Calculations on orthorhombic WMo (#65) (+1.5% uniaxial strain along [001], other dimensions held) with DFT (PBEsol) yield a mean distance to the closest neighbouring atom of 2.720 angstrom, a minimum distance from W to its nearest neighbors of 2.720 angstrom and a longest W–neighbour distance in the first coordination sphere of 2.753 angstrom.

Calculations on AlGaAs2 (P-4m2) (on the lattice of AlGaP2) with DFT (PBE) yield a mean distance to the closest neighbouring atom of 2.382 angstrom and an average of the 4 shortest interatomic distances from the As site of 2.384 angstrom.

With DFT (PBE), we obtain for monoclinic Nb3MoSi8 (#10) (on the lattice of W3MoSi8) a mean distance to the closest neighbouring atom of 2.613 angstrom and an average of the 10 shortest interatomic distances from the Nb site of 2.637 angstrom.

Calculations on rhombohedral CdGeN2 (#160) (on the lattice of CdSiN2) with DFT (PBEsol) yield a mean distance to the closest neighbouring atom of 1.875 angstrom.

With DFT-LDA, we obtain for rhombohedral MgSc4CdAl2 (#166) (-3% biaxial strain in the (10-10) plane, other dimensions held) a mean distance to the closest neighbouring atom of 2.836 angstrom, a minimum distance from Cd to its nearest neighbors of 2.836 angstrom and a longest Cd–neighbour distance in the first coordination sphere of 2.914 angstrom.

Calculations on cubic IrAu3N (#221) (on the lattice of IrCu3N) with DFT (PBEsol) yield a mean distance to the closest neighbouring atom of 2.064 angstrom and an average of the 2 shortest interatomic distances from the Au site of 1.906 angstrom.

With DFT (PBE), we obtain for InAlN2 (P3m1) (on the lattice of ScAlN2) a mean distance to the closest neighbouring atom of 1.950 angstrom and an average of the 4 shortest interatomic distances from the In site of 2.092 angstrom.

Calculations on a two-dimensional (2D) nanosheet of In2SbBr (on the lattice of In2SbCl) with DFT (PBEsol) yield a mean distance to the closest neighbouring atom of 2.909 angstrom, a vertical distance between the top and bottom atoms of 3.937 angstrom and an average of the 4 shortest interatomic distances from the Br site of 2.968 angstrom.

With DFT (PBEsol), we obtain for monoclinic WS2 (#14) (-3% uniaxial strain along [001], other dimensions held) a mean distance to the closest neighbouring atom of 2.343 angstrom and a minimum distance from S to its nearest neighbors of 2.313 angstrom.

With DFT (PBE), we obtain for Sc5N4P (R-3m) (+4.5% biaxial strain in the (11-20) plane, other dimensions held) a mean distance to the closest neighbouring atom of 2.306 angstrom, a minimum distance from P to its nearest neighbors of 2.756 angstrom and a longest P–neighbour distance in the first coordination sphere of 2.785 angstrom.

Calculations on a two-dimensional (2D) nanosheet of MoReS2Se2 (+1.5% biaxial strain in its plane) with DFT (PBEsol) yield a mean distance to the closest neighbouring atom of 2.423 angstrom, a vertical distance between the top and bottom atoms of 3.378 angstrom, a minimum distance from Se to its nearest neighbors of 2.500 angstrom and a longest Se–neighbour distance in the first coordination sphere of 2.574 angstrom.

With DFT (PBEsol), we obtain for trigonal YHfZr3AlN2 (#156) (on the lattice of ScHfZr3AlN2) a mean distance to the closest neighbouring atom of 2.439 angstrom and an average of the 12 shortest interatomic distances from the Y site of 3.276 angstrom.

Calculations on tetragonal NaMnAs (#129) (+4.5% shear strain between [110] and [001]) with DFT (PBE) yield a mean distance to the closest neighbouring atom of 2.694 angstrom, a minimum distance from Na to its nearest neighbors of 3.036 angstrom and a longest Na–neighbour distance in the first coordination sphere of 3.720 angstrom.

Calculations on rhombohedral YSc3GaN5 (#160) (on the lattice of YSc3InN5) with DFT (PBE) yield a mean distance to the closest neighbouring atom of 2.302 angstrom and an average of the 6 shortest interatomic distances from the Ga site of 2.259 angstrom.

With DFT (PBEsol), we obtain for trigonal Hf3V2 (#156) (on the lattice of Hf3Ta2) a mean distance to the closest neighbouring atom of 2.915 angstrom and an average of the 12 shortest interatomic distances from the V site of 2.965 angstrom.

With DFT (PBEsol), we obtain for cubic HfPtGe (#216) (on the lattice of TiPtGe) a mean distance to the closest neighbouring atom of 2.561 angstrom and an average of the 4 shortest interatomic distances from the Hf site of 2.561 angstrom.

Calculations on orthorhombic YRu2RhSi2 (#65) (+3.38% shear strain between [100] and [001]) with DFT (PBEsol) yield a mean distance to the closest neighbouring atom of 2.501 angstrom, a minimum distance from Si to its nearest neighbors of 2.363 angstrom and a longest Si–neighbour distance in the first coordination sphere of 2.433 angstrom.

Calculations on monoclinic Si2GeO6 (#5) (+1.5% uniaxial strain along [100], other dimensions held) with DFT (PBE) yield a mean distance to the closest neighbouring atom of 1.645 angstrom.

With DFT (PBE), we obtain for Ca2Mg4SbBi3 (Cm) (on the lattice of Ca2Mg4AsBi3) a mean distance to the closest neighbouring atom of 2.951 angstrom and an average of the 4 shortest interatomic distances from the Sb site of 2.873 angstrom.

With DFT (PBE), we obtain for tetragonal InYAl2N4 (#111) (+1.5% biaxial strain in the (110) plane, other dimensions held) a mean distance to the closest neighbouring atom of 2.032 angstrom, a minimum distance from Al to its nearest neighbors of 1.964 angstrom and a longest Al–neighbour distance in the first coordination sphere of 1.980 angstrom.

Calculations on tetragonal Ta3NbAl4 (#139) (on the lattice of Ta3NbRu4) with DFT (PBE) yield a mean distance to the closest neighbouring atom of 2.759 angstrom and an average of the 13 shortest interatomic distances from the Al site of 2.904 angstrom.

With DFT (PBEsol), we obtain for tetragonal ZrTiO4 (#119) (+2.4% uniaxial strain along [110], other dimensions held) a mean distance to the closest neighbouring atom of 1.989 angstrom, a minimum distance from Ti to its nearest neighbors of 1.966 angstrom and a longest Ti–neighbour distance in the first coordination sphere of 1.997 angstrom.

With DFT (PBE), we obtain for Ta3NbC4 (Pmm2) (on the lattice of Ta3NbN4) a mean distance to the closest neighbouring atom of 2.234 angstrom and an average of the 6 shortest interatomic distances from the C site of 2.236 angstrom.

Calculations on beta-Li3AsO4 (+2.4% uniaxial strain along [001], other dimensions held) with DFT (PBEsol) yield a mean distance to the closest neighbouring atom of 1.816 angstrom, a minimum distance from As to its nearest neighbors of 1.725 angstrom and a longest As–neighbour distance in the first coordination sphere of 1.727 angstrom.

Calculations on monoclinic PdSeS (#14) (+1% biaxial strain in the (001) plane, other dimensions held) with rev-vdW-DF2 yield a mean distance to the closest neighbouring atom of 2.307 angstrom, a minimum distance from Pd to its nearest neighbors of 2.383 angstrom and a longest Pd–neighbour distance in the first coordination sphere of 2.465 angstrom.

Calculations on cubic NiSc (#221) (on the lattice of NiTi) with DFT (r2SCAN) yield a mean distance to the closest neighbouring atom of 2.590 angstrom and an average of the 8 shortest interatomic distances from the Sc site of 2.590 angstrom.

With DFT (PBE), we obtain for orthorhombic TiWCu2 (#25) (on the lattice of TiTaCu2) a mean distance to the closest neighbouring atom of 2.702 angstrom and an average of the 12 shortest interatomic distances from the W site of 2.766 angstrom.

With DFT (PBE), we obtain for tetragonal CeNi2SiGe (#107) (+1.12% shear strain between [001] and [110]) a mean distance to the closest neighbouring atom of 2.484 angstrom, a minimum distance from Ni to its nearest neighbors of 2.313 angstrom and a longest Ni–neighbour distance in the first coordination sphere of 2.399 angstrom.

Calculations on orthorhombic TaNb3C2N2 (#25) (+1.5% biaxial strain in the (001) plane, other dimensions held) with DFT (r2SCAN) yield a mean distance to the closest neighbouring atom of 2.260 angstrom, a minimum distance from Nb to its nearest neighbors of 2.249 angstrom and a longest Nb–neighbour distance in the first coordination sphere of 2.286 angstrom.

Calculations on monoclinic CoAgAlAs (#6) (-2.25% biaxial strain in the (001) plane, other dimensions held) with DFT (PBE) yield a mean distance to the closest neighbouring atom of 2.425 angstrom, a minimum distance from Ag to its nearest neighbors of 2.614 angstrom and a longest Ag–neighbour distance in the first coordination sphere of 3.047 angstrom.

Calculations on monoclinic ZrSe3 (#11) (+1.5% uniaxial strain along [100], other dimensions held) with r2SCAN+D3(BJ) yield a mean distance to the closest neighbouring atom of 2.538 angstrom, a minimum distance from Se to its nearest neighbors of 2.346 angstrom and a longest Se–neighbour distance in the first coordination sphere of 2.915 angstrom.

With DFT (PBE), we obtain for MgY2S4 (P-6m2) (on the lattice of MgY2Se4) a mean distance to the closest neighbouring atom of 2.612 angstrom and a d_avg (S site to first-shell neighbours) of 2.788 angstrom.